Within PBEsol, B2 MgSc (space group Pm-3m) is found to have an average DOS within approximately ±0.4 eV of the Fermi level of 1.118 states/eV per atom, a polycrystalline shear modulus in the Voigt-Reuss-Hill approximation of 30.08 GPa, a modulus of elasticity (Hill average) of 75.63 GPa, an elastic constant C$_{11}$ of 67.10 GPa, an elastic constant C$_{12}$ of 44.35 GPa and an elastic constant C$_{44}$ of 56.31 GPa.

Mg$_4$RbP$_2$As (space group P4/mmm) (+2.4% [100] uniaxial strain) was studied in PBEsol+D3(BJ), where its lowest q = 0 optical phonon frequency ν$_{opt}$ (minus sign if imaginary) equals 48.76 cm⁻¹.

Within r2SCAN, PdCaP (space group P6$_3$/mmc) is found to have a ρ(300 K) of 30.5 μΩ-cm.

Rh$_3$IrYCa (space group R3m) (+2.4% shear, axes [0001] and [1-100]) was studied in r2SCAN (remark: without LO-TO splitting), where its highest Γ-point phonon frequency equals 256 cm⁻¹.

CuPtNb (space group P-6m2) was studied in optB88-vdW, where its mean atomic volume equals 15.2 Å^3/atom.

Hg2Zn3S5 (space group R3m) (-1% uniaxial strain along [11-20]) was studied in PBE0, where its theoretical bandgap energy equals 2.21 eV.

Within rVV10, ZnSeSC$_2$O$_6$F$_6$ (space group R3) is found to have an average electron effective mass of 1.12 mₑ.

Within HISS, TiW$_3$C$_4$ (space group P-6m2) is found to have an average DOS within approximately ±0.2 eV of the Fermi level of 0.227 states/eV per atom, a spin polarisation near the Fermi level of 41.62 % and a largest local magnetic moment (spin contribution) of 0.361 Bohr magnetons.

Within r2SCAN, BaCa2Zn2 (space group Cmmm) is found to have a theoretical bandgap energy of 0.00 eV.

Within LDA, vanadium (space group Im-3m) (+1.5% uniaxial deformation along [111], cell otherwise fixed) is found to have a ρ$_{0λ}$ within the basal plane of 3.460 10⁻¹⁶ Ω m² and a c-axis resistivity scaling figure of merit (ρ$_{0λ}$) of 3.403 10⁻¹⁶ Ω m².

Ga$_2$In$_2$PSb$_3$ (space group Cm) was studied in PBEsol, where its formation energy per atom equals -0.12 eV atom⁻¹.

Within HSE06, AlNiCoTi (space group F-43m) is found to have an average DOS within approximately ±0.2 eV of the Fermi level of 0.140 states/eV per atom, a spin polarisation near the Fermi level of 100 % and a largest local magnetic moment (spin contribution) of 1.625 Bohr magnetons.